Simulation summary

r2SCAN gives tetragonal Sr₂BaGe₃O₉ (P4/mmm, tetragonal) a lattice parameter along the a axis of 3.847 Å, a unit-cell edge length c of 11.54 Å, a mass density of 6.560 g cm⁻³, a ⟨dNN⟩ of 2.072 Å, a d_min(Ba–first shell) of 2.720 Å and a maximum distance from Ba to its first-shell neighbors of 2.784 Å.